Task: estimate the r2SCAN molecular dynamics result for one impact of a neutral 25 eV Ar atom on clean TiN(100) (θ = 0°, impact parameters 0.63 Å to the topmost N and 1.49 Å to Ti 0.2 Å below the top, T = 0 K, depth z positive into the slab from the highest host atom, z < 0 above it) (remark: one trajectory, not a mean).
Answer: kinetic energy (KE) of the bombarding particle after 1.2 fs 25.03 eV, kinetic energy (KE) of the bombarding particle after 7.1 fs 24.98 eV, kinetic energy (KE) of the bombarding particle after 13 fs 24.53 eV, kinetic energy (KE) of the bombarding particle after 19.1 fs 21.72 eV, kinetic energy (KE) of the bombarding particle after 26 fs 12.65 eV and kinetic energy (KE) of the bombarding particle after 32.6 fs 4.39 eV

Task: estimate the r2SCAN molecular dynamics result for one impact of a neutral 5 eV Cl atom on Si₃N₄ (amorphous, rearranged, with NH₂ and NH) (normal incidence, aimed 0.1 Å from the highest Si atom, on a line passing 0.60 Å from H 0.7 Å above the top and 0.66 Å from N at the top, slab at 0 K, depth measured below the host's highest atom, negative above it) (remark: the total energy wasn't well conserved; one trajectory, not a mean; a learned potential made the glass).
Answer: kinetic energy (KE) of the bombarding particle after 99.2 fs 0.35 eV, kinetic energy (KE) of the bombarding particle after 115.4 fs 0.27 eV, kinetic energy (KE) of the bombarding particle after 156.1 fs 0.24 eV, kinetic energy (KE) of the bombarding particle after 196.1 fs 0.32 eV, kinetic energy (KE) of the bombarding particle after 236.7 fs 0.20 eV and kinetic energy (KE) of the bombarding particle after 277.3 fs 0.17 eV